Calculated properties

According to PBE, cubic GaP ((001)-plane biaxial strain: -1%) has a directionally averaged hole effective mass (harmonic mean) of 0.216 mₑ. In the lab, unstrained GaP (cubic, F-43m) shows a hole mass of 0.6 m_e.
According to PBEsol+D3, antifluorite Li2Te has a directionally averaged hole effective mass (harmonic mean) of 0.451 mₑ.
According to PBEsol, zincblende BeSe has a directionally averaged hole effective mass (harmonic mean) of 0.351 mₑ.
At the PBE level, antifluorite Na2S (pressure: 4 GPa) (remark: doubtful) shows a directionally averaged hole effective mass (harmonic mean) of 0.989 mₑ.
At the PBEsol level, zinc-blende AlAs (space group F-43m) (-2.4% biaxial strain in the (110) plane) shows a directionally averaged hole effective mass (harmonic mean) of 0.246 mₑ, a G_VRH of 40.05 GPa, an E_VRH of 103.1 GPa, a ΔE vs. the undeformed cell of 12.39 meV/atom and a mean in-plane normal stress in the tension-positive convention of -3.639 GPa. When unstrained AlAs (F-43m) is measured, the shear modulus is 42.4 GPa and the Young's modulus is 116 GPa.
According to PBE, tetragonal ScTaO4 (space group #119) (at the lattice parameters of YTaO4) has a directionally averaged hole effective mass (harmonic mean) of 4.394 mₑ.
According to PBE+SOC, fluorite-type HgF2 (pressure: 1.5 GPa) has a directionally averaged hole effective mass (harmonic mean) of 2.235 mₑ.
According to PBEsol, cubic ordered K1.75Na0.25S (space group #215) (remark: doubtful) has a directionally averaged hole effective mass (harmonic mean) of 3.162 mₑ.
According to PBEsol+D3, defect chalcopyrite CdGa2Se4 (space group I-4) (on the lattice of CdAl2Se4) has a directionally averaged hole effective mass (harmonic mean) of 0.291 mₑ.
According to mBJ, BaMg2P2 (space group P-3m1) has a directionally averaged hole effective mass (harmonic mean) of 0.451 mₑ.
According to SCAN, T2-MgAl2C2 ((11-20)-plane biaxial strain: +0.8%) (remark: doubtful) has a directionally averaged hole effective mass (harmonic mean) of 0.612 mₑ.
According to GLLB-SC, Ruddlesden-Popper Ba2SnO4 (space group #139) (-0.8% axial strain in the [001] direction) has a directionally averaged hole effective mass (harmonic mean) of 2.007 mₑ.